Calculated properties

Q: What does SevenNet-0 (machine-learned potential) give for hexagonal SnCuNa (P63/mmc) (remark: doubtful: it relaxed to a cell whose proportions differ from the given one's by over 8%)?
A: The bulk modulus is 61 GPa.

Q: What does MACE-MPA-0 (machine-learned potential) give for orthorhombic FeLiNO4 (Pnma) (remark: not the ground state)?
A: The shear modulus (Hill average) is 41.12 GPa and the Young's modulus (Hill average) is 108.3 GPa.